Within PBE0-D3(BJ)//ωB97X-D3(BJ), the gas-phase dissociation nBu → CH3CH2CH2CH + H (parent molecule: butyl radical) (remark: not checked against measurements; a ground state's spin is unsure) is found to have a bond dissociation energy (BDE) at 0 K of 4.48 eV.
Within HSE06, a threefold-coordinated In atom (two As neighbors, one O neighbor, one dangling bond) near the HfO₂/In-terminated InAs(001) interface (0.3 Å into the InAs from interface 1, the upper cation-terminated (001) face of InAs against HfO2, total charge 0, reaction: In• + HF → In-F + H) (remark: one path at one site in one model; the released atom ends up bonded, not free; not checked against measurements) is found to have a transition-state energy relative to the isolated neutral dangling bond and gas-phase HF of 0.57 eV, an E_FS relative to neutral DB + HF(g) of -0.28 eV and a reaction energy at infinite separation of reactants and products of 1.03 eV.
Within ωB97M-V//ωB97X-D3(BJ), the gas-phase dissociation InOF⁺ → InF + O⁺ (remark: not checked against measurements) is found to have a dissociation energy D_0 of 5.99 eV.
Te on C's site in 3C-SiC (F-43m) (charge +1, 1 unpaired electron, no free-carrier scattering, 1e20 defects/cm³) was studied in r²SCAN + T-matrix and Boltzmann transport (remark: this method missed its lab check on dopants that give free carriers; the defect's scattering is probably a little low; leaves out scattering by the defect's spin or reorientation; may not be converged in the phonon mesh), where its κ_L at 200 K equals 229 W m⁻¹ K⁻¹, its κ_L at 400 K equals 151 W m⁻¹ K⁻¹ and its κ_L at 600 K equals 113 W m⁻¹ K⁻¹.
an isolated pair of neutral Ne and Cs atoms (lowest electronic state found, head-on collision, by centre-of-mass energy) was studied in scalar-relativistic Hartree-Fock (remark: not checked against measurements; the basis may hold a barely bound electron too tightly), where its closest-approach distance at 3000 eV equals 0.3396 angstrom.
An O atom (bonded to 3 In at 2.06 to 2.15 Å) in In-Zn-O in the amorphous phase (In:Zn at. ratio 2:1) (melt-quench model no. 1, without defects) was studied in r2SCAN (remark: such values missed their lab check; a learned potential made the glass), where its oxygen-17 quadrupolar coupling C_Q equals 4.98 MHz and its asymmetry parameter η of the electric field gradient tensor equals 0.47.
Within r²SCAN+rVV10, the reaction Zr(NMe2)4 → Zr(NMe2)3* + NMe2* (with further changes of bonds; Zr(NMe2)4 = tetrakis(dimethylamido)zirconium) on Cu2O(100) with 5.6 bridging OH per nm² (a model of copper's native oxide) (1.43 nm² cell) (remark: crowded by its periodic images; the saddle may be that of another motion) is found to have a Zr–O separation at the saddle point for the bond that forms of 2.24 angstrom, a N–Cu separation at the saddle point for the bond that forms of 1.87 angstrom, a d_TS(Zr–N) of the bond cleaved in the reaction of 3.26 angstrom and a lower bound on the magnitude of the imaginary vibrational frequency at the transition state of 86 1/cm.
surface decomposition of Al(C₂H₅)Cl* to Al(C₂H₅)* + Cl* on the Al termination of Al₃Ta(110) was studied in r²SCAN+rVV10//rev-vdW-DF2 (remark: this method puts whole depositions too far uphill), where its ΔE_rxn (species adsorbed separately) equals 0.53 eV.